DFT results

We ran r²SCAN+rVV10+SOC on VPd2 [Immm] and found that its density of states within about 0.2 eV of the Fermi level is 0.790 states/eV per atom and its mean Fermi velocity is 4.196 10⁵ m/s.

We ran r2SCAN on LaCu2B2C [I4/mmm] (at the lattice parameters of LaIr2B2C) and found that its density of states within about 0.2 eV of the Fermi level is 0.430 states/eV per atom, its Drude plasma energy (mean over directions) is 4.681 eV, its Drude plasma energy (in the basal plane) is 4.571 eV, its Drude plasma energy (along c) is 4.893 eV, its resistivity times mean free path, ρλ (mean over directions) is 12.49 10⁻¹⁶ Ω m² and its resistivity times mean free path, ρλ (in the basal plane) is 13.34 10⁻¹⁶ Ω m².

We ran HSE06 on MgRh2Ga [Fm-3m] and found that its density of states within about 0.2 eV of the Fermi level is 0.228 states/eV per atom and its mean Fermi velocity is 10.01 10⁵ m/s.

When RuPt [P4/mmm] (+2.25% shear strain between [100] and [001]) is calculated with PBEsol, the density of states within about 0.2 eV of the Fermi level is 1.367 states/eV per atom, the mean Fermi velocity is 4.928 10⁵ m/s, the energy relative to the unstrained cell is 4.894 meV/atom and the shear stress is 4.939 GPa.

When TiCo2Al3 [P4/mmm] is calculated with OFR2, the density of states within about 0.2 eV of the Fermi level is 0.506 states/eV per atom.

We ran PBEsol on ordered Zn0.8Hg0.2O [I4/m] and found that its density of states within about 0.2 eV of the Fermi level is 0.099 states/eV per atom, its shear modulus (Hill average) is 49.19 GPa, its Young's modulus (Hill average) is 134.3 GPa, its elastic constant C11 is 206.6 GPa, its elastic constant C12 is 128.4 GPa and its elastic constant C13 is 149.7 GPa.

We ran GFN1-xTB (tight binding) on Si2CGe [Pmm2] (-2.25% uniaxial strain along [010]) and found that its density of states within about 0.2 eV of the Fermi level is 0.093 states/eV per atom, its energy relative to the unstrained cell is 3.408 meV/atom and its uniaxial stress, positive in tension is -3.039 GPa.

When YAg2In4 [P4/mmm] is calculated with HSE06, the density of states within about 0.2 eV of the Fermi level is 0.362 states/eV per atom.

We ran r²SCAN+rVV10 on RuRh2Pt [I-4m2] (uniaxial strain ∥ [001]: +0.5%) and found that its density of states within about 0.2 eV of the Fermi level is 1.157 states/eV per atom, its mean Fermi velocity is 4.641 10⁵ m/s, its energy relative to the unstrained cell is 0.324 meV/atom and its uniaxial stress, positive in tension is 1.659 GPa.

When Au2AgZn [C2/m] is calculated with HSE06, the density of states within about 0.2 eV of the Fermi level is 0.242 states/eV per atom and the mean Fermi velocity is 12.30 10⁵ m/s.

When ZrMoZn6 [P4/mmm] is calculated with r²SCAN+rVV10, the density of states within about 0.2 eV of the Fermi level is 0.599 states/eV per atom.

When B2 FeV (-3% biaxial strain parallel to (001), zero out-of-plane strain) is calculated with HLE17 (remark: doubtful: the run may have ended in a false, metastable or unconverged electronic or spin state), the density of states within about 0.2 eV of the Fermi level is 1.185 states/eV per atom, the mean Fermi velocity is 3.108 10⁵ m/s, the spin polarisation near the Fermi level is 70.73 % and the largest spin moment on one atom is 1.211 μB. In the lab, unstrained FeV (CsCl type, ordered, Pm-3m) shows an ordered moment of 1.14 μB (for Fe, approximate, derived from sublattice moments of 80% ordered sample).

When B20 NiSi [P213] (-3% biaxial strain in the (001) plane, other dimensions held) is calculated with AM05, the density of states within about 0.2 eV of the Fermi level is 0.295 states/eV per atom, the energy relative to the unstrained cell is 29.39 meV/atom and the mean in-plane stress, positive in tension is -14.99 GPa.

We ran PBEsol on PtIrCu2 [Fm-3m] and found that its density of states within about 0.2 eV of the Fermi level is 1.691 states/eV per atom, its mean Fermi velocity is 2.443 10⁵ m/s, its elastic constant C11 is 247.2 GPa, its elastic constant C12 is 247.9 GPa and its elastic constant C44 is 127.4 GPa.

When BaAu2Ga2 [I4/mmm] (uniaxial [001] strain of +2.25%, laterally clamped) is calculated with PBEsol, the density of states within about 0.2 eV of the Fermi level is 0.578 states/eV per atom, the energy relative to the unstrained cell is 3.088 meV/atom and the uniaxial stress, positive in tension is 1.840 GPa.

We ran r²SCAN+rVV10 on Ti3S5Se [Cm] and found that its density of states within about 0.2 eV of the Fermi level is 0.095 states/eV per atom.

When KNaCdSn [F-43m] is calculated with MS2, the density of states within about 0.2 eV of the Fermi level is 0.124 states/eV per atom.

When ordered In0.2Ga0.8Bi [I-4m2] is calculated with optB88-vdW, the density of states within about 0.2 eV of the Fermi level is 0.157 states/eV per atom.

When ZrMoC [P31m] is calculated with WC, the density of states within about 0.2 eV of the Fermi level is 0.646 states/eV per atom.

We ran HSE06 on Tm2In [P6_3/mmc] (at a pressure of 3 GPa) (remark: doubtful: the cells may be in different spin or electronic states, so their differences needn't come from the stated change) and found that its density of states within about 0.2 eV of the Fermi level is 0.365 states/eV per atom, its spin polarisation near the Fermi level is -53.52 % and its largest spin moment on one atom is 1.988 μB.

When MgMo2Si2 [P4/mbm] is calculated with LDA (VWN), the density of states within about 0.2 eV of the Fermi level is 0.234 states/eV per atom.

We ran vdW-DF-cx on CuBiOTe [P4/nmm] (uniaxial strain ∥ [100]: +1.5%) and found that its density of states within about 0.2 eV of the Fermi level is 0.109 states/eV per atom.

We ran PBEsol on BeAg2PbTe3Se [P1] and found that its density of states within about 0.2 eV of the Fermi level is 0.175 states/eV per atom.

We ran HSE12s on L12 MnNi3 [Pm-3m] (ε_biax = -0.8% in the (001) plane) and found that its density of states within about 0.2 eV of the Fermi level is 0.316 states/eV per atom, its spin polarisation near the Fermi level is -40.31 %, its largest spin moment on one atom is 4.221 μB, its energy relative to the unstrained cell is -29.07 meV/atom and its mean in-plane stress, positive in tension is 5.048 GPa. Measurements on unstrained MnNi3 (Pm-3m) find an ordered moment of 3.2 μB (for Mn, ordered alloy).